compound, space group, system, expt., method, remark, result
Hf2 Mg1 O5, Cmcm, under an applied pressure of 7.5 GPa, -, DFT (PBEsol), doubtful, harmonic mean of the directional hole effective masses 0.996 m_e
CO2 (carbon dioxide), Ima2, -, -, DFT (PBEsol), -, harmonic mean of the directional hole effective masses 2.857 m_e
Sr3BAsO3, P63/mmc, on the lattice of Ba3BAsO3, -, DFT (PBE), -, harmonic mean of the directional hole effective masses 0.765 m_e
As2 Ca2 O1 Sr2, Cmm2, -1% (100) biaxial strain, -, DFT (PBEsol), -, "harmonic mean of the directional hole effective masses 0.471 m_e; strain energy 1.891 meV atom⁻¹; average in-plane normal stress (+ tensile, − compressive) -1.190 GPa"
ordered AgTa0.5Nb0.5O3, R-3, -, -, DFT-LDA, -, harmonic mean of the directional hole effective masses 1.588 m_e
zinc-blende CdS, F-43m, +1.5% biaxial strain in the (110) plane, unstrained CdS (P63mc): hole mass = 0.8 m_e (density-of-states), GLLB-SC, -, harmonic mean of the directional hole effective masses 0.402 m_e
Al2AsSb, R3m, -, -, DFT-LDA, -, harmonic mean of the directional hole effective masses 0.203 m_e; shear modulus (VRH average) 35.08 GPa; modulus of elasticity (Hill average) 88.97 GPa; C11 116.2 GPa; C12 39.71 GPa
BeS2, Cccm, "+4.5% biaxial strain in the (001) plane, other dimensions held", -, PBE+D3, -, harmonic mean of the directional hole effective masses 0.248 m_e